DFT results

With r2SCAN+rVV10, we obtain for the reaction B-O-H* + GaMe3 → B-O-GaMe2* + CH4 (next cycle's ligand exchange; following O-H* + BCl3 → O-BCl2* + HCl and then O-BCl2* + H2O → O-BCl(OH)* + HCl and then O-BCl(OH)* + H2O → O-B(OH)2* + HCl; the grafted B is bonded to one O of the surface) on α-cristobalite SiO₂(101) at a hydroxyl coverage of 4.9 nm⁻² (one OH per silanol Si) (computational cell spanning 1.63 nm^2) a slab HOMO energy vs. vacuum before reaction of -8.05 eV, a vacuum-referenced LUMO level of the slab prior to the reaction of -1.42 eV and a surface-normal dipole of the simulation cell at the TS minus that of the surface before reaction (positive outwards) of 0.25 e Å.

Calculations on the etch step PF3(g) → F (on 1 Al) + PF2 (on 2 Al and 1 O) (PF3 breaking its P-F bond) on clean α-Al₂O₃(11̄02) surface (lateral cell size: 1.22 nm²) with r2SCAN+rVV10 yield a slab HOMO energy vs. vacuum before the reaction step of -6.57 eV, an E_LUMO − E_vac of the slab before reaction of -1.81 eV and an outward dipole moment of the cell with the products adsorbed, relative to the unreacted surface of -0.12 e Å.